Computed values

Crystal, Symmetry, System, Method, Remark, Result
UScSi, "P4/nmm, #129", -, r2SCAN, the magnetic order is undecided, ferromagnetic stabilization energy relative to the lowest competing magnetic order -2 meV per magnetic atom
4H-SiC with the addition of 2 O and 1 H (structure 263493), -, -, r2SCAN, -, E_rel (start = 0) -1.80 eV
ordered Ba0.5Sr0.5FeO3, "P4/mmm, #123", -, r2SCAN+U, -, calculated density 6.02 g cm⁻³; energy above the convex hull of competing phases 29 meV atom⁻¹; N(EF) 0.13 per eV per atom
Pb3O2I2, "C2/m, #12", -, r2SCAN+rVV10, -, formation energy per atom -1.05 eV/atom
"magnesium-doped GaAs containing 40 mol% AlAs, with a dopant concentration of 10^18.3 cm⁻³, grown at 850 °C and anion share 0.7", -, -, VASP (PBEsol with hybrid band edges), -, log₁₀ of the free-hole density nh in cm⁻³ 18.17; acceptor level above the valence band maximum 0.0353 eV; log10 of the compensating charge concentration in cm⁻³ 16.08; supersaturation of the dopant -0.143 eV
"20 nm of Si with 4×10¹⁹ cm⁻³ As on 1×10¹⁸ cm⁻³ In, after 2 s at 900 °C with 3 times the interstitials", -, -, VASP (r2SCAN) with the Fermi model, -, anneal-induced dopant drive-in 1.03 nm; sheet resistivity 1080 Ω/sq; junction abruptness 0.446 nm/decade; surface concentration of electrically active dopant 3.84 10¹⁹ cm⁻³
Li4Be2CO2, "P-3m1, #164", -, r2SCAN, -, net magnetic moment μ 0.00 μB per atom
ZnAl2S4, "P1, #1", phosphorus replacing sulfur, "r2SCAN, against HSE06's band edges", -, position of the defect's donor level below E_CBM 2.69 eV; dopant acceptor ionisation energy (Ea − Ev) 1.76 eV; depth ΔE of the deepest defect level from the closer of Ec and Ev 1.70 eV